Calculated properties

Q: What does PET-OMAD-S (machine-learned potential) give for C1 Ge3 in Cm, #8?
A: The wavenumber of the lowest-lying optical phonon at the Brillouin zone centre (negative if imaginary) is 59.22 cm^-1.